vdW-DF2 run on gray Se, +1.5% uniaxial strain along [11-20] (remark: doubtful) finished: hole effective mass (harmonic mean over directions) = 0.424 m0 [experimental value: unstrained Se (trigonal, P3121): hole mass 1.4 m_e (density-of-states)]
PBEsol run on ordered SnS0.5Se0.5, 2D form finished: hole effective mass (harmonic mean over directions) = 0.142 m0
PBEsol run on PbGe4O9 (C2) (remark: doubtful) finished: hole effective mass (harmonic mean over directions) = 2.970 m0
r2SCAN-L run on Na2YSbTe4 (P2/m) finished: hole effective mass (harmonic mean over directions) = 0.351 m0
mBEEF run on Na2InBiI6 (R3), +1% biaxial strain in the (0001) plane, other dimensions held finished: hole effective mass (harmonic mean over directions) = 0.471 m0
r2SCAN+D3(BJ)-ATM run on C4Br4S3 (P-1, #2), +1.5% biaxial strain in the (010) plane (remark: doubtful) finished: hole effective mass (harmonic mean over directions) = 2.781 m0
PBEsol run on Al3Ga4P2As5 (Imm2, #44) finished: hole effective mass (harmonic mean over directions) = 0.182 m0
rev-vdW-DF2 run on La2GeBr2 (P-3m1, #164) (remark: doubtful) finished: hole effective mass (harmonic mean over directions) = 0.890 m0
r2SCAN+D3(BJ) run on PtZrHfS6 (P3m1, #156) finished: hole effective mass (harmonic mean over directions) = 1.062 m0
rVV10 run on C5H6N2O5 (P-1, #2), -2.4% biaxial strain in the (001) plane finished: hole effective mass (harmonic mean over directions) = 2.309 m0, energy relative to the unstrained structure = 1.180 meV atom⁻¹, average in-plane stress (tensile positive) = -0.845 GPa
LDA (VWN) run on Li2ThBi2 (P-3m1), at 2 GPa finished: hole effective mass (harmonic mean over directions) = 0.273 m0
AM05 run on Ba3ZnO4 (R-3c) finished: hole effective mass (harmonic mean over directions) = 1.004 m0
LDA run on PdSrSb2O6 (R3, #146) finished: hole effective mass (harmonic mean over directions) = 4.454 m0
PBEsol run on Zn2PbMg3S6 (P1, #1), on the lattice of Mg3HgZn2S6 finished: hole effective mass (harmonic mean over directions) = 0.961 m0
rVV10 run on GeH3Cl (Cmc21, #36), +2% biaxial strain in the (001) plane finished: hole effective mass (harmonic mean over directions) = 1.323 m0, energy relative to the unstrained structure = 0.600 meV atom⁻¹, average in-plane stress (tensile positive) = 0.304 GPa
LDA run on Ruddlesden-Popper SnBa2O4 (I4/mmm, #139), +2% uniaxial strain along [110], other dimensions held (remark: doubtful) finished: hole effective mass (harmonic mean over directions) = 1.967 m0
r2SCAN run on Ga2SiGeO6 (P31m, #157), at 6 GPa finished: hole effective mass (harmonic mean over directions) = 0.977 m0
r2SCAN run on CuMgRbTe2 (I-4m2, #119), +2% uniaxial strain along [110] (remark: doubtful) finished: hole effective mass (harmonic mean over directions) = 0.687 m0
AM05+U run on Cd5MgS3Te3 (Cm) finished: hole effective mass (harmonic mean over directions) = 0.273 m0
rev-vdW-DF2 run on SrGe2Br6 (C2/m, #12) finished: hole effective mass (harmonic mean over directions) = 1.169 m0, median optical transition energy = 5.061 eV
PBEsol run on Mg4CdHgS6 (P1), on the lattice of Mg4CdHgSe6 (remark: doubtful) finished: hole effective mass (harmonic mean over directions) = 0.528 m0
LAK run on PbTlI3 (Cmcm, #63), +3.6% biaxial strain in the (001) plane, other dimensions held (remark: doubtful) finished: hole effective mass (harmonic mean over directions) = 0.872 m0
WC run on Al2CaSrO5 (Cm, #8) (remark: doubtful) finished: hole effective mass (harmonic mean over directions) = 1.355 m0
PBEsol run on AlGa2ScN4 (Pm, #6), +2.25% shear strain between [100] and [010] (remark: doubtful) finished: hole effective mass (harmonic mean over directions) = 0.682 m0
r2SCAN+rVV10 run on C3H3IO2 (Cmce, #64), at 1 GPa finished: hole effective mass (harmonic mean over directions) = 2.483 m0
r2SCAN+D3(BJ) run on CaCdC2O6 (R-3) finished: hole effective mass (harmonic mean over directions) = 2.019 m0
PBEsol run on layered LiCrO2 (R-3m), +0.8% uniaxial strain along [0001] (remark: not the ground state; doubtful) finished: hole effective mass (harmonic mean over directions) = 3.642 m0
rVV10 run on C10H5Cl2NO2 (P-1) (remark: doubtful) finished: hole effective mass (harmonic mean over directions) = 4.515 m0
rSCAN run on CuGaSiTe4 (I-4), on the lattice of CuInSiTe4 (remark: doubtful) finished: hole effective mass (harmonic mean over directions) = 0.456 m0
PBEsol+D3 run on Al2Au2SeS3 (C2, #5), on the lattice of Ag2Al2SeS3 finished: hole effective mass (harmonic mean over directions) = 0.622 m0
r2SCAN run on Al2ScIn2N5 (I-4m2, #119), on the lattice of In2GaAl2N5 finished: hole effective mass (harmonic mean over directions) = 0.872 m0
vdW-DF-cx run on C24H16F4I2N2 (P-1, #2), +1.2% uniaxial strain along [010] (remark: doubtful) finished: hole effective mass (harmonic mean over directions) = 3.944 m0